DFT results

- SiO/Ir(211): rev-vdW-DF2 d_min(O–Ir), adsorbate O to surface Ir 2.17 Å, d_min(Si–Ir), adsorbate Si to surface Ir 2.46 Å, O–Si bond distance in the adsorbate 1.63 Å